First-principles data

We ran GAM on AgYLaCa (110) [No. 99] (10.2 Å film) (remark: doubtful: it includes the strain energy of another functional's geometry) and found that its surface energy γ is 0.8 J/m². We ran r2SCAN on Mo₄Sc₃ (001) [No. 139] (12.6 Å film) and found that its surface energy γ is 0.8 J/m². When AlCo₂Fe₂ (0001) [No. 166] (8.3 Å film) is calculated with EAM (force field), the surface energy γ is 2.1 J/m². When the (110) surface of FeCo5 [P4/mmm] (3.5 Å film) is calculated with vdW-DF-C09 (remark: doubtful: it includes the strain energy of another functional's geometry), the surface energy γ is 3.4 J/m². When Ag₃Au₄Pd (100) [No. 139] (6.1 Å film) is calculated with r2SCAN, the surface energy γ is 1.1 J/m². We ran HSE06 on the (100) surface of Pd4AuSn [C2/m] (16.7 Å film) (remark: doubtful: it includes the strain energy of another functional's geometry) and found that its surface energy γ is 1.3 J/m². We ran PBEsol on In₄PdLa (110) [No. 63] (13.2 Å film) and found that its surface energy γ is 1.0 J/m². When Y₃GeTe₂ (010) [No. 12] (6.3 Å film) is calculated with r2SCAN, the surface energy γ is 1.4 J/m². When CdPb₂Se₂Te (010) [No. 71] (9.1 Å film) is calculated with r2SCAN+rVV10+SOC (remark: doubtful: it includes the strain energy of another functional's geometry), the surface energy γ is 0.4 J/m². We ran r2SCAN+D3(BJ)-ATM on Hg₃Cd₂S₃Se₂ (010) [No. 44] (8.5 Å film) and found that its surface energy γ is 0.4 J/m². When InCdRbCl₆ (112̄0) [No. 149] (13.3 Å film) is calculated with r2SCAN, the surface energy γ is 0.2 J/m². We ran LDA on Ag₅Se₂S (100) [No. 44] (6.6 Å film) (remark: doubtful: it includes the strain energy of another functional's geometry) and found that its surface energy γ is 0.4 J/m².